Compound  Space group  Case  Functional  Remark  Result
CCHC(C)CHCHCC/Ru(0001)  -  -  rev-vdW-DF2  this method missed its lab check  formation energy relative to CH4(g) and H2(g) 8.21 eV
dissociative ionization of gas-phase CF3Cl by electron impact to give CF2Cl⁺ + F + 2e⁻  -  -  r2SCAN-D4//ωB97X-D3(BJ)  -  minimum energy thermochemically required for the reaction at 0 K 13.65 eV
gaseous Nb(NMe2)5  -  name: pentakis(dimethylamido)niobium  ωB97M-V without VV10//ωB97X-D3(BJ)  -  permanent electric dipole moment 0.62 D
C49 TiSi2  Cmcm  (001) top surface, current in that plane and perpendicular to [100], single crystal with fully diffuse surfaces  r2SCAN + a Boltzmann size-effect model  not checked against measurements; its bulk resistivity comes from a calculation that missed its lab check  resistivity of a 5 nm wide square wire at 295 K 136 μΩ·cm; resistivity of a 10 nm wide square wire at 295 K 86.5 μΩ·cm; resistivity of a 20 nm wide square wire at 295 K 61.2 μΩ·cm